W2Ni3Si (P63/mmc), uniaxial strain ∥ [0001]: -0.5%
functional: DFT (PBE)
volume: 12.3 A^3/atom

CdNi3Zn4O8 (P3m1)
functional: DFT (r2SCAN)
magnetic moment: 0.38 μB per atom

BaPbZr2O6 (Pmm2)
functional: rVV10
volume: 15.2 A^3/atom

La2Rh2Li (P4/mbm)
functional: RPBE
remark: without LO-TO splitting
ω_max(Γ): 302 cm-1

GeSiO4 (P-421m), uniaxial strain ∥ [001]: +0.5%
functional: HSE06@PBE
theoretical band gap: 4.90 eV

B2NP (R3m), uniaxial strain ∥ [0001]: +0.8%
functional: DFT (PBEsol)
minimum optical phonon frequency ω_min at the Γ point (imaginary modes negative): 291.8 cm-1

PdSb2S6 (C2/m)
functional: rev-vdW-DF2
density of states within about 0.2 eV of the Fermi energy: 0.299 states/eV per atom

LaCrGe2 (Cmcm), shear strain of +3.38% between the [100] and [001] directions
functional: WC
theoretical band gap: 0.00 eV

ScIn4AlN6 (Cm)
functional: DFT (PBEsol)
theoretical band gap: 0.69 eV

CsCl-type LiAu (Pm-3m)
functional: DFT (PBEsol)
a-axis lattice constant: 3.056 Å
calculated density: 11.86 g/cm^3
mean nearest-neighbour (NN) spacing: 2.647 Å
shortest Au–neighbor distance in the first coordination shell: 2.647 Å
distance from Au to its farthest first-shell neighbor: 2.647 Å

GeSi2C2Sn (P3m1), [11-20] axis strained by +1.6%, remaining dimensions unchanged
functional: DFT (PBE)
density of states within about 0.4 eV of the Fermi energy: 0.117 states/eV per atom

Pb2HfNbO6 (P4/mmm), ε_biax = +1.5% in the (001) plane
functional: DFT (PBEsol)
a-axis lattice constant: 4.132 Å
lattice constant c: 8.078 Å
calculated density: 9.412 g/cm^3
mean nearest-neighbour (NN) spacing: 2.204 Å
shortest Hf–neighbor distance in the first coordination shell: 2.058 Å
distance from Hf to its farthest first-shell neighbor: 2.066 Å